First-principles data

the aqueous cleavage of the Si-N bond of SiCl(OH)2-NHSiH3 (a cluster model of nitride with leftover Cl) by H3PO4, 3 further explicit waters, etchant at 1 mol/L, associative path / LC-ωPBE-D3(BJ)/SMD//B3LYP-D4 (remark: this method missed its lab check; the change with temperature is unreliable; ωB97M-V's Si-N barriers are far below those from measured etch rates) / log10 of the per-bond transition state theory rate in s⁻¹ at 80 °C in 1 M etchant: 4.9 / log10 of the per-bond transition state theory rate in s⁻¹ at 160 °C in 1 M etchant: 4.4
substitutional nitrogen impurity (N_O) in an amorphous oxide of Ga and Zn in the atomic ratio 2:1, charge 0, with N bonded to Ga at 1.91 Å, Ga at 1.95 Å, Ga at 1.95 Å / r²SCAN (remark: a learned potential made the glass) / Bader charge of that N: -1.25 e
Mg-doped GaAs (F-43m, 8.1×10²⁰ cm⁻³, 3.7% of Ga sites substituted), periodic array of neutral dopants, at the undoped r2SCAN lattice, no spin-orbit coupling / TASK on r2SCAN geometries (remark: not checked against measurements) / carrier group velocity at the Fermi surface divided by that of the pristine host band, corrected for the array's zone folding: 0.93 / retained spectral weight (unfolded band, Fermi surface): 93 % / fraction of the band's weight on magnesium at the Fermi surface: 0.7 % / Fermi-surface band character from the original atom on the dopant site, before substitution: 1.0 %
single oxygen vacancy flanked by 2 N that substitute for 2 O, near the interface of amorphous HfO2 on amorphous In3GaZn2O8, 0.1 Å into the amorphous HfO2 from interface 1 / HISS (remark: one site in one model; a metastable level in HSE06; the glass itself may hold the carrier; the defect moves or rebonds away from this site; a nearby site is lower; a lower state of another sort isn't counted; includes a wider rearrangement of the stack; the same calculation in HSE06 missed its lab check) / (+3/+2) charge transition level above the VBM of amorphous In3GaZn2O8: 2.89 eV
Al3Sc in Pm-3m, unsupported Ø 0.55 nm nanowire with [110] axial orientation, made, 8 atoms per repeat, as Al6Sc2 / r²SCAN (remark: this method missed its lab check on elements' work functions) / work function Φ: 3.47 eV
Cu interstitial in a-SrTiO3, charge +1, Fermi level at mid-gap, mean over cells' lowest sites / DD-PBE0 on r2SCAN geometries (remark: not checked against measurements; a learned potential made the glass) / solution energy relative to an isolated Cu atom: -2.93 eV
clean Cu(111) surface, reaction Ru(EtCp)2 → C14H17Ru* + H* (by C-H scission; Ru(EtCp)2 = bis(ethylcyclopentadienyl)ruthenium) at a full inhibitor layer of butanethiol (bound by BuSH → C4H9S* + ½ H2; 6.1 per nm²), less one molecule per cell,, 1.48 nm² cell, gas at 10 Pa / transition-state theory on optB88-vdW//r2SCAN+rVV10 (remark: not checked against measurements; an unconfirmed saddle; assumes that the H is carried off; with estimated vibrations) / log10(net TOF / s⁻¹) at 150 °C, without competing reactions: -17.9 / log10(net TOF / s⁻¹) at 250 °C, without competing reactions: -14.6 / log10(net TOF / s⁻¹) at 350 °C, without competing reactions: -12.3
WSi2 in I4/mmm, chemical (antisite) disorder, long-range order parameter 0.50, where 1 is ordered and 0 random / PBEsol (remark: the lattice partly rebuilt itself on relaxing; a cell changed shape, which a film might not allow) / typical W–W nearest-neighbor distance: 2.84 angstrom / typical distance d(W–Si) to the closest Si atom: 2.49 angstrom / typical Si–Si nearest-neighbor distance: 2.49 angstrom
InGaZnO4 (amorphous), In atom (bonded to 6 O; to 5 O without the defect; 3.70 Å from the defect) at an O vacancy holding one H (charge -1; as H on metal; the missing O was bonded to 1 In, 2 Ga and 1 Zn; nearest metals Ga at 1.8 Å, Ga at 2.1 Å, In at 2.3 Å, Zn at 2.4 Å and In at 3.7 Å) / HSE06 on r2SCAN geometries (remark: such values missed their lab check, which had only other elements; a learned potential made the glass; metals trap two of the electrons, and in HSE06 such forms are almost never as stable as charge +1) / C_Q(¹¹⁵In): -281 MHz
an N dangling bond (backed by three Ga) with O in place of the N near the interface of Al2O3 on GaN(0001), 1.3 Å into the GaN from interface 2, the N face, (000-1), of GaN against Al2O3 / HISS (remark: one site in one model; not checked against measurements) / passivation reaction energy (negative if exothermic) exchanging atoms with O2 molecules and N2 molecules (Fermi level at mid-gap of GaN): -4.25 eV
rutile TiO2 in P42/mnm, In on Ti's site / DD-RSH-CAM (remark: a lower state may be missing; this method missed its lab check on levels) / PL band width W(300 K) for electron capture by the 0 state: 0.78 eV
non-crystalline In–Ga–Zn oxide with [In]:[Ga]:[Zn] = 10:1:1, In atom (bonded to 6 O at 2.04 to 2.52 Å), defect-free, quenched sample 3 / r2SCAN with semicore states (remark: such values missed their lab check, which had only other elements; a learned potential made the glass) / C_Q(¹¹⁵In): -350 MHz
Ru adatom bearing a cyclic CCHCHCHCHCH ligand on Ru(10-11) / rev-vdW-DF2 (remark: this method missed its lab check) / E_form (ref. Ru(s), CH4(g), H2(g)): 5.27 eV
zinc-blende AlAs in F-43m, pair made of a hydrogen interstitial defect and a hydrogen interstitial defect, in its lowest form at each charge / HSE06 (remark: not checked against measurements) / lowest eigenvalue of the elastic dipole tensor in charge state 0 (positive for lattice expansion): 1.6 eV / P2 (q = 0), elastic dipole tensor eigenvalue with P1 ≤ P2 ≤ P3 (positive for expansion): 2.5 eV / largest eigenvalue of the defect force-dipole tensor at charge 0 (positive when the defect expands the lattice): 2.5 eV
single Ni atom on free-standing monolayer 1H-MoS2 doped with O at both S sites of one column, where it lands, in a periodic sheet of 81 atoms / r2SCAN+rVV10 / E_HOMO − E_vac (atom side): -5.47 eV / lowest unoccupied level relative to vacuum on the atom side: -4.29 eV
hydrolysis of the Ge–Cl bond of Ge(OH)3-Cl in water, 3 further explicit waters, in pure water, associative path / LC-ωPBE-D3(BJ)/SMD//B3LYP-D4 (remark: this method missed its lab check; the change with temperature is unreliable) / log10 of the per-bond transition state theory rate in s⁻¹ at 80 °C in pure H2O: 6.5 / log10 of the per-bond transition state theory rate in s⁻¹ at 160 °C in pure H2O: 5.9